LiMnC2O6 [R32]
functional: PBE+D2
remark: doubtful: it includes the strain energy of another functional's geometry
heat of formation: -1.55 eV/atom